Mo3W in Fm-3m by GGA-PBEsol → volume 15.4 Å³/atom
YPd2Ga in Pnma by r²SCAN → volume 18.2 Å³/atom